* amorphous SiO₂ with a surface OH density of 4.1 nm⁻², band of the O-H stretch of OH bonded to Si (one mode per cell) at the reacting site after the step (O)2Hf(NEtMe)2* + H2O → (O)2Hf(NEtMe)(OH)* + HNEtMe (earlier: Hf(NEtMe)4 binds at O-H and loses NEtMe as HNEtMe, then the grafted group loses NEtMe as HNEtMe to another O-H), computational cell 1.5 nm² in area: DFT (PBEsol) (remark: not checked against measurements; one small patch, and a learned potential made the glass; the product may have lower forms; rough, from few k-points) in-plane infrared intensity I_x + I_y per cell 83 km/mol